Calculated properties

At the dielectric-dependent r²SCAN hybrid on r²SCAN geometries level, Sn dopant on the Si sublattice at the C core of the 90° Shockley partial on the basal plane in SiC (silicon carbide) (space group P63mc) (4H polytype, Burgers vector 1/3⟨1-100⟩, line along ⟨11-20⟩, glide plane (0001), core structure: glide set, with the single-period reconstruction, one defect per 12.3 Å of line) (remark: the same calculation in r2SCAN missed its lab check in Si; the clean core has a lower form, which was corrected for) shows a segregation energy to the dislocation for charge state 0, sign chosen so that positive means attraction of 0.92 eV.
At the detailed balance with unit sticking on optB88-vdW//rev-vdW-DF2 level, Mo(PF3)6 adsorbed on Si-terminated tetragonal MoSi2(112) (remark: the same calculation in rev-vdW-DF2 missed its lab check on binding energies) shows a log₁₀ of the desorption rate coefficient in s⁻¹ at 200 °C of 10.6, a log₁₀ of the desorption rate coefficient in s⁻¹ at 300 °C of 11.7 and a log₁₀ of the desorption rate coefficient in s⁻¹ at 400 °C of 12.5.
At the HSE06-D3(BJ)//r²SCAN+rVV10 level, the reaction Al* + F* + HI(g) → AlI* + HF(g) at a top Al atom (originally bonded to 5 F) on (11-20)-oriented α-AlF3 (1.39 nm² surface cell) (remark: not checked against measurements) shows a reaction energy of the ligand's uptake of 0.18 eV.
According to optB88-vdW//rev-vdW-DF2, loss of C2H5 from adsorbed Al(C2H5)3, giving Al(C2H5)2* and C2H5*, on Al-terminated Al3Ti(110) already carrying 5.0 C2H5 per nm² (surface cell area 1.4 nm²) (remark: the same calculation in rev-vdW-DF2 missed its lab check on clean surfaces' barriers; the layer rearranges into a higher form than its reference, and a lower one may exist; further bonds break past the saddle) has a transition-state energy relative to the gas-phase reactant of 0.70 eV.
According to harmonic transition-state theory on r²SCAN+rVV10//rev-vdW-DF2, bond scission in Mo(NH3)Br* to give MoBr* and NH3* on a β-Mo2N(001) slab terminated by Mo and N atoms (remark: the same calculation in rev-vdW-DF2 missed its lab check on barriers; the program warned about an electronic state) has a common logarithm of the rate constant of the back reaction in s⁻¹ per site, at 300 °C and unit coverages of 7.5.
According to rev-vdW-DF2, a 6-atom Bi cluster on the bare GaAs(110) surface (lowest total energy among the structures sampled, no cluster-surface reaction) (remark: the same calculation in r2SCAN+rVV10 missed its lab check) has an energy gain per atom on clustering of isolated adatoms (positive if clustering is favorable) of 0.75 eV, a single-atom removal energy, referenced to an isolated adatom on the surface of 1.14 eV, an average energy per atom needed to remove all atoms of the cluster from the surface to vacuum as free atoms of 2.79 eV, a fragmentation energy into adsorbed clusters of 4 and 2 atoms of 0.91 eV and a fragmentation energy into adsorbed clusters of 3 and 3 atoms of 1.84 eV.
According to r²SCAN with HSE06 band edges, a Rh substitutional on Al in CuAu-I GaAlAs2 (chemically ordered alloy) (remark: less sure for a partly filled d or f shell; a charge may not be stable) has a transition level ε(2+/+) measured from the VBM of 0.25 eV, a transition level ε(2+/+) measured down from the CBM of 1.60 eV, a transition level ε(−/2−) measured from the VBM of 1.79 eV and a transition level ε(−/2−) measured down from the CBM of 0.06 eV.
According to CCSD(T)//ωB97X-D3(BJ), the gas-phase EI fragmentation pathway HfCl3(NSi2H6) + e⁻ → [HfCl3]⁺ + NSi2H6 + 2e⁻ (remark: not checked against measurements) has a thermochemical threshold E_th(0 K) of 12.88 eV.
At the rev-vdW-DF2 level, the reaction C2H2* → 2 CH* on Si/Ti-terminated C54-TiSi2(131) (axes a < b < c) (remark: this method missed its lab check) shows a transition-state energy relative to the adsorbed reactant of 1.14 eV and a transition-state energy relative to the gas-phase reactant of -1.75 eV.
According to r2SCAN, fluorine impurity at the CSL Σ5 (310)[001] symmetric tilt boundary in fcc aluminum (lowest-energy interstitial site, one solute atom per 1.01 nm²) (remark: this method missed its lab check) has a segregation energy from its most stable form, off the lattice sites beside an empty Al site, in bulk Al (negative if bound) of -0.56 eV.
At the DD-PBE0 on HSE06 geometries level, Rh in an interstitial position in Si (silicon) (charge +1, spin 1, about Td symmetry, nucleus: Si with 4 Si at 2.35 Å, 5.93 Å from the atom with the most spin, mean of 12 alike) shows a net unpaired spin inside the atomic Voronoi polyhedron of 0.005 electrons.
According to rev-vdW-DF2 with HSE06 band edges, a N substitutional on Se in rhombohedral bismuth selenide (space group R-3m) (Wyckoff 6c, CN = 3 (Bi), d_avg = 2.85 Å, μ_i = μ_i(elemental phase)) (remark: not checked against measurements) has a formation energy with the Fermi level at midgap of 2.73 eV and a defect charge state q (E_F at midgap) of -1 e.
According to r²SCAN on r²SCAN+rVV10 geometries, HfS2 (P-3m1) with 2.08% V substitution for Hf (3.1×10²⁰ cm⁻³) (periodically doped bulk layered solid, neutral dopants, cell held at the pristine r2SCAN+rVV10 size and shape, no spin-orbit interaction) (remark: not checked against measurements) has a change in energy on doping of the lowest minority-spin level arising from the splitting of the conduction band edge of -0.214 eV, a minority-spin CB edge spectral weight in the lowest split component of 15 %, a doping-induced energy shift of the second-lowest CBM sublevel, minority spin of 0.024 eV and a spectral weight of the next-to-lowest minority-spin level formed by the splitting of the bottom of the conduction band of 80 %.
According to r²SCAN+rVV10 on rev-vdW-DF2 geometries, an ordered monolayer of the carboxylic acid C19H38O2 (R-COOH → RCOO* + H*, R = octadecyl, H* on a surface anion) on uncoated AlN(10-10) substrate (remark: not checked against measurements; a small difference, which magnifies errors) has a ΔE per added molecule (2.59 → 3.24 molecules/nm², ΔE < 0 favorable) of -6.3 eV and a ΔE per added molecule (3.24 → 4.32 molecules/nm², ΔE < 0 favorable) of -3.9 eV.
According to RPBE at r²SCAN's lattice, a Hf substitutional on La next to a N substitutional on O in hexagonal lanthanum oxide (space group P-3m1) (charge 0, at a 4-fold site of O, C3v symmetry, local vibrational mode: the 3rd highest of 3, mostly of atoms other than the defect's N, 2-fold degenerate) (remark: its lab check passed, but had no case like this; may lie within the host's longitudinal optical band) has a ν_harm of 553 1/cm.
According to LC-ωPBE-D3(BJ)/SMD//B3LYP-D4, Si–N bond cleavage in SiF3-NHBH2 (a cluster model of SiBN) by HF in aqueous solution (plus 3 explicit H2O, etchant conc. 1 M, proceeding associatively) (remark: this method missed its lab check; the change with temperature is unreliable; ωB97M-V's Si-N barriers are far below those from measured etch rates) has a log10 of the per-bond transition state theory rate in s⁻¹ at 80 °C in 1 M etchant of 5.4.
At the r2SCAN level, the recoil ejection of O from the surface of clean (110) face of rutile SnO2 (highest-lying O (2 O-Sn bonds to the surface) kicked 50° from the outward normal at a random open azimuth, 1.29 nm² in-plane cell, 0 K) shows a ⟨d(O-Sn)⟩ to the surface before the kick of 1.98 Å, a net Bader charge of the kicked oxygen atom prior to recoil of -1.19 e and a pre-recoil average Bader net charge of the tin atoms bonded to it of 2.51 e.
According to scalar-relativistic LDA, the isolated neutral La–Re diatomic system (lowest electronic state found, relative to the separated-atom limit) (remark: not checked against measurements) has a pair potential V(r) at r = 0.4 Å of 8826.2 eV, a pair potential V(r) at r = 0.45 Å of 6118.9 eV, a pair potential V(r) at r = 0.5 Å of 4392.6 eV, a pair potential V(r) at r = 0.6 Å of 2407.3 eV, a pair potential V(r) at r = 0.7 Å of 1372.9 eV and a pair potential V(r) at r = 0.8 Å of 810.3 eV.
At the r²SCAN on r²SCAN+rVV10 geometries level, the reaction Si-O + H2 → Si-H + H-O of one molecule with one Si-O bond in amorphous MgSiO3 (at one 1.68 Å bond picked as typical, with the attacked Si bonded to 4 O, and the leaving O to 2 Si and 1 Mg at angles of 90° and 154° to the bond) (remark: barely checked against measurements; a learned potential made the glass; probably about 0.2 eV too low, to judge by coupled cluster on molecules; the search is unsure in glasses with a metal) shows an energy of the transition state with respect to the separated reactants (free molecule and glass) of 2.56 eV and a ΔE‡ relative to the molecule's lowest minimum beside the bond of 2.54 eV.
At the transition-state theory with Eckart tunneling on ωB97M-V//ωB97X-D3(BJ) level, the gas-phase protolysis Pt(OH)F5 + H2O → Pt(OH)2F4 + HF (remark: this method missed its lab check on rates; strong spin-orbit coupling is left out) shows a base-10 logarithm of the limiting high-pressure rate constant k_∞ in cm³ molecule⁻¹ s⁻¹ at 100 °C of -15.6, a base-10 logarithm of the limiting high-pressure rate constant k_∞ in cm³ molecule⁻¹ s⁻¹ at 200 °C of -14.9, a base-10 logarithm of the limiting high-pressure rate constant k_∞ in cm³ molecule⁻¹ s⁻¹ at 300 °C of -14.5 and a base-10 logarithm of the limiting high-pressure rate constant k_∞ in cm³ molecule⁻¹ s⁻¹ at 400 °C of -14.1.
At the HSE06 on r²SCAN+rVV10 geometries level, polar orthorhombic (Pca21) HfO2 with Gd on 6.25% of the cation sites and compensating vacancies on 1.56% of the O sites (clamped to the polar phase's (111) plane at -1% biaxial strain, in its own lowest orientation, one quasi-random Hf30Gd2O63 cell) (remark: not checked against measurements; 4f levels left out) shows a highest occupied electronic level measured from that of the polar Pca2_1 film, with energies lined up at the anions of 0.00 eV and a ΔE_CBM vs polar Pca21 film (anion alignment) of 0.00 eV.
At the HSE06 on r²SCAN geometries level, an O atom (bonded to 3 Ga; 3.26 Å from the defect) at an O vacancy holding one H (charge -1; as H on metal; the missing O was bonded to 3 Ga; nearest metals Ga at 1.7 Å, Ga at 1.9 Å, Ga at 2.1 Å, Ga at 3.1 Å and Ga at 3.3 Å) in Ga2O3 in the amorphous phase (remark: such values missed their lab check; a learned potential made the glass; metals trap two of the electrons; includes a lasting rearrangement of the glass) shows a ¹⁷O C_Q of 5.19 MHz.
At the rev-vdW-DF2 level, the band of the Al-O stretch of O bonded to two Al and Hf (mixed with the Hf-O stretch of O bonded to two Al and Hf; one mode per cell) at the reacting site before the step O-H* + O-Hf(OH)3* → (O)2Hf(OH)2* + H2O (earlier: HfCl4 binds at O-H and loses Cl as HCl, then H2O replaces the grafted group's Cl with OH, releasing HCl (three times)) on hydroxylated α-Al2O3(0001), with 15.3 bridging OH per nm² (1.4 nm² cell) shows an average length of the stretching bonds of 1.811 Å.
At the LAK on r²SCAN geometries level, an O atom (bonded to 1 Ga and 3 Zn; to 1 In, 1 Ga and 2 Zn without the defect; 3.51 Å from the defect) at interstitial H (charge -1; as a hydroxyl; nearest metals Zn at 2.3 Å, Zn at 2.7 Å, Zn at 2.7 Å, Ga at 2.8 Å and In at 2.8 Å) in amorphous oxide with a metal composition of In:Ga:Zn = 1:1:4 (remark: such values missed their lab check; a learned potential made the glass; metals trap two of the electrons, and in HSE06 such forms are almost never as stable as charge +1; includes a lasting rearrangement of the glass) shows a ¹⁷O C_Q of -2.45 MHz.